Simulation summary

Crystal  Symmetry  Case  Theory  Remark  Surface formation energy [J/m^2]
(110) Mo₄TaW₂ surface  I4mm  8.9 Å thick film  DFT-HSE06  doubtful: it includes the strain energy of another functional's geometry  3.4
(001) B₂IrLa₂N₂Rh surface  P4̄m2  22.5 Å thick film  DFT-r2SCAN  -  1.0
(101̄0) Hf₆Sn₂Zn surface  P6̄2m  19.8 Å thick film  r²SCAN+SOC  doubtful: it includes the strain energy of another functional's geometry  1.9
(112̄0) AsCa₂Cu₂P surface  P6̄m2  8.1 Å thick film  PET-MAD-S 1.6 (machine-learned potential)  -  1.2
(101̄0) CoW surface  R3̄m  3.9 Å thick film  DFT-r2SCAN  -  2.9
(100) Au₃Pt surface  I4/mmm  4.1 Å thick film  DFT-r2SCAN  -  1.3
(001) Mo₂O₆W surface  P4₂/mnm  16.2 Å thick film  DFT-HSE06  doubtful: it includes the strain energy of another functional's geometry  0.9
(100) CoCu₂Pt surface  I4̄m2  5.5 Å thick film  EAM (force field)  -  2.2
(010) AsBaF surface  C2/m  8.9 Å thick film  DFT-PBEsol  -  0.4
Ti3Nb2Ru5  P4/mmm  (101) surface, 12.0 Å film  r²SCAN+SOC  doubtful: it includes the strain energy of another functional's geometry  2.8
(110) C₄Mo₃Ta₃ surface  P4mm  4.4 Å thick film  DFT-HSE06  doubtful: it includes the strain energy of another functional's geometry  1.8
(100) AuBr₄Cl₂Cs₂Cu surface  I4/mmm  14.9 Å thick film  SCAN+rVV10  doubtful: it includes the strain energy of another functional's geometry  0.2
(112̄0) BaPdZn₂ surface  R3m  4.4 Å thick film  HSE12s  doubtful: it includes the strain energy of another functional's geometry  0.6
(101) Co₂Sc₃Zn surface  P4/mmm  8.9 Å thick film  DFT-r2SCAN  doubtful: it includes the strain energy of another functional's geometry  2.1
(100) Hg₂STe₂Zn surface  I4̄m2  6.5 Å thick film  mBEEF  doubtful: it includes the strain energy of another functional's geometry  0.2
(110) Pb₅S₃Se₂ surface  I4/mmm  9.0 Å thick film  MACE-MPA-0 (machine-learned potential)  -  0.2
(001) AuGa₃Hf₃ surface  C2/m  12.5 Å thick film  DFT-r2SCAN  -  2.1
(001) N₂OZr₆ surface  Pnnm  4.9 Å thick film  HISS  doubtful: it includes the strain energy of another functional's geometry  2.3
(010) GaNi₄Ta surface  C2/m  3.9 Å thick film  DFT-HSE06  doubtful: it includes the strain energy of another functional's geometry  2.5
(100) As₂GdNi₄ surface  P4₂/mnm  7.2 Å thick film  DFT-PBEsol  -  1.8
monoclinic Cu2SiS3  Cc  (010) surface, 16.6 Å film  MACE-MPA-0 (machine-learned potential)  -  0.4
(110) AlAuScZn surface  F4̄3m  11.4 Å thick film  DFT-PBEsol  -  1.2
(010) CHf₃N₂Nb surface  Imm2  9.0 Å thick film  DFT-PBEsol  -  1.7
(010) In₂Mg₅Sr surface  Immm  13.0 Å thick film  DFT-HSE06  doubtful: it includes the strain energy of another functional's geometry  0.6